Simulation summary

We ran r2SCAN+rVV10 on monoclinic K3Mn2PaSe6 [#12] and found that its electron density of states mass is 24 m_e, its effective density of conduction states at 300 K is 2.9e+21 per cm³, its distance to the next conduction band of its spin is 0.13 eV, its hole mass is 5.6 m_e, its hole density of states mass is 9.9 m_e and its effective density of valence states at 300 K is 7.9e+20 per cm³.
We ran DFT-r2SCAN on monoclinic F6KNa2Tl3 [#12] and found that its electron density of states mass is 2.7 m_e, its effective density of conduction states at 300 K is 1.1e+20 per cm³, its distance to the next conduction band is 0.39 eV, its hole mass is 4.1 m_e, its hole density of states mass is 7.1 m_e and its effective density of valence states at 300 K is 4.7e+20 per cm³.
When OsTc2O8 [P-3m1] is calculated with r2SCAN+rVV10, the electron density of states mass is 5.8 m_e, the effective density of conduction states at 300 K is 3.5e+20 per cm³, the distance to the next conduction band is 0.14 eV, the hole mass is 0.57 m_e, the hole density of states mass is 1.8 m_e and the effective density of valence states at 300 K is 5.8e+19 per cm³.
When orthorhombic CsO4Tc [#62] is calculated with DFT-r2SCAN, the electron density of states mass is 5.0 m_e, the effective density of conduction states at 300 K is 2.8e+20 per cm³, the distance to the next conduction band is 0.00 eV, the hole mass is 14 m_e, the hole density of states mass is 16 m_e and the effective density of valence states at 300 K is 1.7e+21 per cm³.
When K3TlSc2O6 [C2/m] is calculated with DFT-r2SCAN, the electron density of states mass is 0.66 m_e, the effective density of conduction states at 300 K is 1.3e+19 per cm³, the distance to the next conduction band is 2.37 eV, the hole mass is 3.7 m_e, the hole density of states mass is 10 m_e and the effective density of valence states at 300 K is 8.3e+20 per cm³.
We ran r2SCAN+U on trigonal AcAsMnO6 [#149] and found that its electron density of states mass is 9.1 m_e, its effective density of conduction states at 300 K is 6.9e+20 per cm³, its distance to the next conduction band of its spin is 0.12 eV, its hole mass is 9.0 m_e, its hole density of states mass is 10 m_e and its effective density of valence states at 300 K is 8e+20 per cm³.
When orthorhombic S2Si [#24] is calculated with DFT-r2SCAN, the electron density of states mass is 1.0 m_e, the effective density of conduction states at 300 K is 2.7e+19 per cm³, the distance to the next conduction band is 0.20 eV, the hole mass is 2.1 m_e, the hole density of states mass is 3.9 m_e and the effective density of valence states at 300 K is 1.9e+20 per cm³.
When monoclinic Ga2I4InNa [#10] is calculated with r2SCAN+rVV10, the electron density of states mass is 0.34 m_e, the effective density of conduction states at 300 K is 5.1e+18 per cm³, the distance to the next conduction band is 0.16 eV, the hole mass is 0.22 m_e, the hole density of states mass is 0.31 m_e and the effective density of valence states at 300 K is 4.3e+18 per cm³.
We ran r2SCAN+rVV10 on tetragonal As3Ba4KO [#140] and found that its electron density of states mass is 5.9 m_e, its effective density of conduction states at 300 K is 3.6e+20 per cm³, its distance to the next conduction band is 0.00 eV, its hole mass is 1.2 m_e, its hole density of states mass is 1.9 m_e and its effective density of valence states at 300 K is 6.5e+19 per cm³.
We ran DFT-r2SCAN on monoclinic Br6Li5Na [#12] and found that its electron density of states mass is 0.36 m_e, its effective density of conduction states at 300 K is 5.4e+18 per cm³, its distance to the next conduction band is 0.75 eV, its hole mass is 1.7 m_e, its hole density of states mass is 7.4 m_e and its effective density of valence states at 300 K is 5e+20 per cm³.
We ran r2SCAN+rVV10 on cubic Br6GaLiRb2 [#225] and found that its electron density of states mass is 0.37 m_e, its effective density of conduction states at 300 K is 5.6e+18 per cm³, its distance to the next conduction band is 3.53 eV, its hole mass is 1.4 m_e, its hole density of states mass is 5.6 m_e and its effective density of valence states at 300 K is 3.3e+20 per cm³.
We ran DFT-r2SCAN on tetragonal BaCuCm2O5 [#127] and found that its electron density of states mass is 6.4 m_e, its effective density of conduction states at 300 K is 4.1e+20 per cm³, its distance to the next conduction band of its spin is 1.71 eV, its hole mass is 9.6 m_e, its hole density of states mass is 9.8 m_e and its effective density of valence states at 300 K is 7.7e+20 per cm³.